First-principles data

[DFT-r2SCAN] cubic Sc₂O₃ in Ia3̄, V_O–Hᵢ pair, q = +1, point group C1 (remark: the H fills the vacancy): average H–Sc bond length over 4 bonds to the defect H = 2.222 Å, net μ_spin = 0 Bohr magnetons